Simulation summary

Cu (Fm$\bar{3}$m, cubic), complex of two chlorine atoms replacing two copper atoms, 108-site supercell by PBEsol on rescaled r2SCAN geometries (remark: the same calculation in r2SCAN missed its lab check on indium's pairs in Cu and Ag; the two sharing one site, which wasn't tried, may be lower; the interaction reaches far, so further shells and periodic images may matter) -> maximum binding energy among the configurations examined (attraction positive) 0.556 eV